Simulation summary

When Mn2AsCl (space group P-3m1) is calculated with r2SCAN+U+rVV10, the largest atomic magnetic moment is 4.50 μ_B, the Js is 0.00 T and the ferromagnetic stabilization energy relative to the lowest competing magnetic order is -192.8 meV per magnetic atom.